DFT results

rhombohedral Na$_{2}$BaAg$_{2}$Sb$_{2}$ [#166]
functional: r2SCAN+rVV10
average volume of sodium atoms by Bader partitioning: 10.3 Å^3
average volume of barium atoms by Bader partitioning: 28.5 Å^3
average volume of silver atoms by Bader partitioning: 29.0 Å^3
average volume of antimony atoms by Bader partitioning: 42.4 Å^3

Ti2FeB2 [Cmmm]
functional: r2SCAN
average volume of titanium atoms by Bader partitioning: 8.9 Å^3
average volume of iron atoms by Bader partitioning: 15.0 Å^3
average volume of boron atoms by Bader partitioning: 9.7 Å^3

rhombohedral Rb$_{3}$VTe$_{3}$Se [#160]
functional: r2SCAN+rVV10
average volume of rubidium atoms by Bader partitioning: 30.5 Å^3
average volume of vanadium atoms by Bader partitioning: 12.4 Å^3
average volume of tellurium atoms by Bader partitioning: 54.9 Å^3
average volume of selenium atoms by Bader partitioning: 44.1 Å^3

monoclinic Ca$_{2}$LuBiO$_{6}$ [#14]
functional: r2SCAN
average volume of calcium atoms by Bader partitioning: 12.0 Å^3
average volume of lutetium atoms by Bader partitioning: 11.6 Å^3
average volume of bismuth atoms by Bader partitioning: 12.3 Å^3
average volume of oxygen atoms by Bader partitioning: 14.5 Å^3